{"formula": "NH2/NH-terminated β-Si3N4(0001) with 6.0 NH2 nm⁻² and 6.0 NH nm⁻²", "case": "surface N atom (bonded to 2 Si, and to Si of the adsorbate; 1.4 Å below the adsorbate-free surface's top heavy atom) beside the adsorbed product of the step N-H* + N-Si(SiCl3)Cl2* → (N)2Si(SiCl3)Cl* + HCl (earlier: Si2Cl6 binds at N-H and loses Cl as HCl; SiCl3 = trichlorosilyl), coverage 0.67 per nm²", "xc": "r2SCAN on r2SCAN+rVV10 geometries", "remark": "the product may have lower forms", "Bader charge of N (ground state) [e]": -2.30, "Bader charge of N (with the core hole, counting its charge) [e]": -1.72}
{"formula": "α-cristobalite SiO2(101) with 4.9 single silanols per nm²", "case": "N atom (in CHNO; bonded to H and C, and to Si of the surface) of reacted HNCO (turned into CH2NO2 (with OH from the slab, on Si)), coverage 0.61 per nm²", "xc": "r2SCAN on r2SCAN+rVV10 geometries", "remark": "other products may be lower", "Bader charge of N (ground state) [e]": -1.59, "Bader charge of N (with the core hole, counting its charge) [e]": -1.37, "adsorbate's gain of Bader electrons with the core hole (which overstates the charge transfer)": 0.29}
{"formula": "clean Cu(111)", "case": "N atom (bonded to 2 H and N, and to Cu of the surface; one of 2 alike) of intact adsorbed N2H4, coverage 1.14 per nm²", "xc": "r2SCAN on r2SCAN+rVV10 geometries", "Bader charge of N (ground state) [e]": -0.81, "Bader charge of N (with the core hole, counting its charge) [e]": -0.99, "adsorbate's gain of Bader electrons with the core hole (which overstates the charge transfer)": 0.59}
{"formula": "sinoite (Si2N2O)", "case": "C_N-P_Si, charge 0", "xc": "DFT-r2SCAN", "Bader charge of N (one atom 3.1 Å from the defect's centre) [e]": -2.31, "Bader charge of O (one atom 3.2 Å from the defect's centre) [e]": -1.64, "Bader charge of Si (one atom 3.4 Å from the defect's centre) [e]": 3.12, "Bader charge of N (mean over 2 atoms 3.6 Å from the defect's centre) [e]": -2.31, "Bader charge of Si (mean over 2 atoms 3.6 Å from the defect's centre) [e]": 3.13}
{"formula": "(111) surface of TiN with a full oxygen overlayer where the next nitrogen layer would lie and hydrogen on every third oxygen atom", "case": "N atom (in C2H7N, which has no bond to the surface; bonded to H and 2 C) of reacted Sn(NMe2)4 (split into C6H20N3Sn (with H2 from the slab, with no bond to the surface) and C2H7N (with H from the slab, with no bond to the surface)), coverage 1.08 per nm²", "xc": "r2SCAN on r2SCAN+rVV10 geometries", "remark": "an idealized termination; other products may be lower", "Bader charge of N (ground state) [e]": -1.18}
{"formula": "AlN(0001) with 0.75 ML NH2 and 0.25 ML NH3 together capping every top Al atom", "case": "surface N atom (bonded to H and Al, and to C of the adsorbate; accepting 2 H bonds from N, donating an H bond to N; level with the adsorbate-free surface's top heavy atom) beside reacted CF2 (turned into CHF2 (with H from the slab, on N)), coverage 1.00 per nm²", "xc": "r2SCAN on r2SCAN+rVV10 geometries", "remark": "the slab has an unscreened polarization field; other products may be lower", "Bader charge of N (ground state) [e]": -1.61, "Bader charge of N (with the core hole, counting its charge) [e]": -1.38}
{"formula": "O-precovered Ru(0001) (0.25 ML, hcp sites, 2×2)", "case": "N atom (bonded to 2 C) of intact adsorbed 1,2,4-triazole, coverage 0.99 per nm²", "xc": "r2SCAN on r2SCAN+rVV10 geometries", "Bader charge of N (ground state) [e]": -1.24, "Bader charge of N (with the core hole, counting its charge) [e]": -1.15, "adsorbate's gain of Bader electrons with the core hole (which overstates the charge transfer)": 0.55}
{"formula": "p(2×2) asymmetric-dimer reconstruction of clean Ge(100)", "case": "N atom (bonded to 2 C and Si, and to Ge of the surface) of intact adsorbed SiMe3(NMe2), coverage 0.78 per nm²", "xc": "r2SCAN on r2SCAN+rVV10 geometries", "Bader charge of N (ground state) [e]": -1.44, "Bader charge of N (with the core hole, counting its charge) [e]": -1.29, "adsorbate's gain of Bader electrons with the core hole (which overstates the charge transfer)": 0.28}
{"formula": "bare RuAl(110)", "case": "N atom (bonded to 2 H, and to 2 Ru of the surface) of intact adsorbed NH2, coverage 1.00 per nm²", "xc": "r2SCAN on r2SCAN+rVV10 geometries", "Bader charge of N (ground state) [e]": -1.17, "Bader charge of N (with the core hole, counting its charge) [e]": -1.27, "adsorbate's gain of Bader electrons with the core hole (which overstates the charge transfer)": 0.60}
{"formula": "pristine α-Al2O3(0001)", "case": "N atom (bonded to 2 H and C, and to Al of the surface) of intact adsorbed aniline, coverage 0.73 per nm²", "xc": "r2SCAN on r2SCAN+rVV10 geometries", "Bader charge of N (ground state) [e]": -1.35, "Bader charge of N (with the core hole, counting its charge) [e]": -1.30, "adsorbate's gain of Bader electrons with the core hole (which overstates the charge transfer)": 0.13}
{"formula": "Mo(110)-(2×1) with 0.5 ML of O in threefold hollow sites", "case": "N atom (in C2H6N; bonded to 2 C, and to 2 Mo of the surface) of reacted Ta(NMe2)5 (split into C8H24N4Ta (on Mo and O) and C2H6N (on Mo)), coverage 0.89 per nm²", "xc": "r2SCAN on r2SCAN+rVV10 geometries", "remark": "other products may be lower", "Bader charge of N (ground state) [e]": -1.18, "Bader charge of N (with the core hole, counting its charge) [e]": -1.18, "adsorbate's gain of Bader electrons with the core hole (which overstates the charge transfer)": 0.62}
{"formula": "wurtzite GaN", "sg": "P63mc", "case": "Al on Ga's site next to O on N's site, charge +1", "xc": "DFT-r2SCAN", "Bader charge of N (one atom 2.3 Å from the defect's centre) [e]": -1.81, "Bader charge of N (mean over 2 atoms 2.4 Å from the defect's centre) [e]": -1.82, "Bader charge of Ga (mean over 3 atoms 2.6 Å from the defect's centre) [e]": 1.64, "Bader charge of N (one atom 3.0 Å from the defect's centre) [e]": -1.61, "Bader charge of Ga (mean over 2 atoms 3.3 Å from the defect's centre) [e]": 1.62, "Bader charge of N (one atom 3.3 Å from the defect's centre) [e]": -1.61}
{"formula": "bare Ir(111)", "case": "N atom (in H3N2; bonded to H and N, and to 2 Ir of the surface) of the adsorbed product of the step N2H4 → NHNH2* + H* (N2H4 dissociates at a bond to H), coverage 0.98 per nm²", "xc": "r2SCAN on r2SCAN+rVV10 geometries", "remark": "the product may have lower forms", "Bader charge of N (ground state) [e]": -0.71, "Bader charge of N (with the core hole, counting its charge) [e]": -0.81, "adsorbate's gain of Bader electrons with the core hole (which overstates the charge transfer)": 0.72}
{"formula": "amorphous HfO2 surface at a coverage of 6.7 OH per nm²", "case": "N atom (bonded to 2 H and N, and to Hf of the surface) of intact adsorbed N2H4, coverage 0.84 per nm²", "xc": "r2SCAN on r2SCAN+rVV10 geometries", "remark": "one small patch, and a learned potential made the glass", "Bader charge of N (ground state) [e]": -0.84, "Bader charge of N (with the core hole, counting its charge) [e]": -0.98, "adsorbate's gain of Bader electrons with the core hole (which overstates the charge transfer)": 0.17}
{"formula": "p(2×2) asymmetric-dimer reconstruction of clean Si(100)", "case": "N atom (in NH2; bonded to 2 H, and to Si of the surface; one of 2 alike) of reacted N2H4 (split into 2 × NH2 (on Si)), coverage 0.85 per nm²", "xc": "r2SCAN on r2SCAN+rVV10 geometries", "remark": "other products may be lower", "Bader charge of N (ground state) [e]": -1.64, "Bader charge of N (with the core hole, counting its charge) [e]": -1.41, "adsorbate's gain of Bader electrons with the core hole (which overstates the charge transfer)": 0.24}
{"formula": "bare (010) surface of NiSi (space group Pnma, b < a and b < c)", "case": "N atom (bonded to 2 Si and 2 Ni of the surface) of reacted NF3 (split into N (on Ni and Si) and 3 × F (on Si)), coverage 0.89 per nm²", "xc": "r2SCAN on r2SCAN+rVV10 geometries", "remark": "the thin slab distorts; the surface is metastable, as it has a lower form; other products may be lower", "Bader charge of N (ground state) [e]": -1.89, "Bader charge of N (with the core hole, counting its charge) [e]": -1.59, "adsorbate's gain of Bader electrons with the core hole (which overstates the charge transfer)": 0.69}